Q: What does r2SCAN give for barium magnesium germanide (BaMgGe) (P4/nmm)?
A: The elastic compliance sum S11 + S12 at 0 K is 14.0 1/TPa, the elastic compliance S13 at 0 K is -5.98 1/TPa and the elastic compliance S33 at 0 K is 24.9 1/TPa.

Task: estimate the r2SCAN result for strontium erbium sulfide (SrEr₂S₄) (Pnma).
Answer: 1D u_rms(Sr) at 298 K 0.098 Å, 1D u_rms(Er) at 298 K 0.083 Å and 1D u_rms(S) at 298 K 0.089 Å

Q: What does HSE06 give for YVF6 (Fm-3m)?
A: The optical dielectric constant is 2.02, the refr. index is 1.42, the double refraction is 0.000, the below-bandgap Fresnel reflectance is 0.030 and the electronic polarisability is 8.39 Å³ per formula unit.

Q: What does r2SCAN+rVV10 give for KBaPS4 (Pnma)?
A: The 1D u_rms(K) at 0 K is 0.076 Å, the 1D u_rms(Ba) at 0 K is 0.042 Å, the 1D u_rms(P) at 0 K is 0.050 Å and the 1D u_rms(S) at 0 K is 0.062 Å.

Q: What does r2SCAN give for Cu7Ag (Fm-3m)?
A: The vibrational free energy at 50 K is 29 meV/atom, the vibrational free energy at 100 K is 25 meV/atom, the vibrational free energy at 200 K is 6 meV/atom, the vibrational free energy at 298 K is -24 meV/atom, the vibrational free energy at 600 K is -159 meV/atom and the vibrational free energy at 1000 K is -399 meV/atom.

Q: What does r2SCAN + spin-orbit coupling give for holes in CuHg2InS4 (Pmn21) (remark: The undoped crystal's own electrons and holes change the coefficient by 10 μV/K or more up to 10¹⁹ per cm³ at 300 K, up to 10²⁰ at 600 K and up to 10²⁰ at 900 K, and the second set's often at heavier doping and lower temperature too. Those values, of which some even have their sign reversed, hang on the gap, and on giving electrons and holes the same relaxation time. r2SCAN usually makes a gap too narrow. HSE06 gives these bands a gap of 0.73 eV)?
A: The thermoelectric power (TEP) at 600 K with doping of 1e+18 per cubic centimetre is -77 uV/K, the thermoelectric power (TEP) at 600 K with doping of 1e+19 per cubic centimetre is -36 uV/K, the thermoelectric power (TEP) at 600 K with doping of 1e+20 per cubic centimetre is 213 uV/K and the thermoelectric power (TEP) at 600 K with doping of 1e+21 per cubic centimetre is 121 uV/K.

Q: What does r2SCAN give for magnesium zinc sulfide (MgZn₂S₃) (Imm2)?
A: The largest component of the Pockels tensor is 1.47 pm/V, the max. electro-optic FOM (n³r) is 15.6 pm/V and the largest n³r divided by the dielectric constant along the field is 2.01 pm/V.

Task: estimate the r2SCAN result for GdTaO₄ (gadolinium tantalate) (P2/c) (at 300 K).
Answer: frequency at which the normalised accumulated lattice thermal conductivity reaches 50% 63 1/cm and frequency at which the normalised accumulated lattice thermal conductivity reaches 90% 268 1/cm

Q: What does r2SCAN and PBEsol+U give for magnesium manganese selenide (MgMn₅Se₆) (C2/m)?
A: The largest ωLO among the polar modes is 258 1/cm.

Q: What does r2SCAN+rVV10 give for barium yttrium copper telluride (BaYCuTe₃) (Cmcm) (at 600 K)?
A: The median heat-carrier speed in the least thermally conductive direction is 1.6 km s⁻¹ and the median relaxation time of heat-carrying phonons along the lowest-κ direction is 10 ps.

Task: estimate the r2SCAN result for Ca₄DyO(BO₃)₃ (Cm).
Answer: dNN(B–O) 1.37 Å, dNN(Dy–O) 2.22 Å and dNN(Ca–O) 2.31 Å

Task: estimate the r2SCAN result for ordered Ge₀.₇₅Si₀.₂₅O₂ (P3₂21).
Answer: high-frequency edge of the phonon DOS 1090 1/cm, highest longitudinal-optic mode frequency at the Brillouin zone centre 1090 1/cm, centroid of the phonon DOS 463 1/cm, Debye characteristic temperature from the first moment of the phonon spectrum 888 K, width of the widest forbidden frequency range between phonon bands 159 1/cm and vibrational zero-point energy 86.1 meV/atom